Computed values

Compound; Space group; Case; Functional; Result; experiment
orthorhombic BeZnTe2; Pmn2_1; -; r2SCAN0; calculated minimum direct band gap 3.537 eV; -
orthorhombic KLi2F3; Immm; biaxially strained by +0.8% in the (010) plane; HISS; "calculated minimum direct band gap 10.61 eV; energy relative to the unstrained structure 0.375 meV per atom; ⟨σ∥⟩ (tension positive) 0.643 GPa"; -
tetragonal CuInSiS4; I-4; lattice parameters set to CuInSiSe4 values; AM05; calculated minimum direct band gap 1.206 eV; -
orthorhombic TiGeO4; Cmmm; +1.5% strain applied along the [001] axis; hybrid DFT (HSE06); calculated minimum direct band gap 2.831 eV; -
orthorhombic ICl; Cmcm; -; DFT (r2SCAN); calculated minimum direct band gap 1.987 eV; -
rhombohedral Cs3Au3P2; R-3m; -; SCAN; calculated minimum direct band gap 1.541 eV; -
tetragonal ordered Na0.5Li0.5ScSe2; I-4; -; DFT (r2SCAN); calculated minimum direct band gap 3.028 eV; -
hexagonal H; P6_3/mmc; -; HSE06+D3; calculated minimum direct band gap 10.02 eV; H2 (solid, P63/mmc): band gap = 15.0 eV (solid molecular hydrogen)